Simulation summary

the gas-phase ion-pair formation e⁻ + YMe → Y⁺ + CH3⁻ + e⁻ was studied in ωB97M-V//ωB97X-D3(BJ) (remark: not checked against measurements; a ground state's spin is unsure; spin-contaminated), where its 0 K thermochemical threshold energy equals 8.95 eV.

the dissociative attachment of a free electron to TaH$_{2}$F (gas phase, products TaHF⁻ and H) was studied in B2GP-PLYP-D3(BJ)//ωB97X-D3(BJ) (remark: not checked against measurements; spin-contaminated), where its 0 K thermochemical threshold energy equals 2.21 eV.

Within ωB97M-V//ωB97X-D3(BJ), gas-phase W(CO)$_{3}$⁺ production via e⁻ + W(CO)$_{3}$(N$_{2}$) → W(CO)$_{3}$⁺ + N$_{2}$ + 2e⁻ (remark: not checked against measurements; far from the other functionals) is found to have a 0 K thermochemical threshold energy of 8.71 eV.

Within CCSD(T)//ωB97X-D3(BJ), the gas-phase dissociative ionization e⁻ + CF2=CH → CF2C⁺ + H + 2 e⁻ (parent molecule: 2,2-difluorovinyl radical) (remark: not checked against measurements) is found to have a 0 K thermochemical threshold energy of 15.12 eV.

Within PBE0-D3(BJ)//ωB97X-D3(BJ), the gas-phase dissociative ionization e⁻ + HfF2Cl2 → HfFCl2 + F⁺ + 2 e⁻ (remark: not checked against measurements) is found to have a 0 K thermochemical threshold energy of 24.16 eV.

Within CCSD(T)//ωB97X-D3(BJ), the process e⁻ + As(OH)$_{3}$ → As(OH)$_{2}$ + OH⁻ (dissociative attachment, gas phase) (remark: not checked against measurements) is found to have a 0 K thermochemical threshold energy of 2.19 eV.

Within CCSD(T)//ωB97X-D3(BJ), the BI⁺ + Cl + 2e⁻ channel in electron ionization of gaseous BClI (remark: not checked against measurements) is found to have a 0 K thermochemical threshold energy of 12.81 eV.

the gas-phase dissociative ionization e⁻ + CrO2HEt → CrO2H⁺ (rearranged) + C2H5 + 2 e⁻ was studied in PBE0-D3(BJ)//ωB97X-D3(BJ) (remark: not checked against measurements; the double hybrid and the other functionals disagree), where its 0 K thermochemical threshold energy equals 9.35 eV.

the gas-phase ion-pair formation e⁻ + Fe(chd)(CO)2 → Fe(chd)(CO)⁻ + CO⁺ + e⁻ (chd: 1,3-cyclohexadiene) was studied in PBE0-D3(BJ)//ωB97X-D3(BJ) (remark: not checked against measurements; the double hybrid and the other functionals disagree; a ground state's spin is unsure), where its 0 K thermochemical threshold energy equals 14.27 eV.

Within r²SCAN-D4//ωB97X-D3(BJ), the WCl$_{4}$⁺ + O + 2e⁻ channel in electron ionization of gaseous WOCl$_{4}$ (remark: not checked against measurements) is found to have a 0 K thermochemical threshold energy of 14.33 eV.

Within PBE0-D3(BJ)//ωB97X-D3(BJ), the process e⁻ + Mn(CO)4 → Mn(CO)3⁻ + CO (DEA, gas phase) (remark: not checked against measurements; the double hybrid and the other functionals disagree; a ground state's spin is unsure) is found to have a 0 K thermochemical threshold energy of -0.07 eV.

Within PBE0-D3(BJ)//ωB97X-D3(BJ), the gas-phase ion-pair formation e⁻ + SiCl2(OSiH3) → SiCl2⁻ + SiH3O⁺ (rearranged) + e⁻ (remark: not checked against measurements) is found to have a 0 K thermochemical threshold energy of 8.77 eV.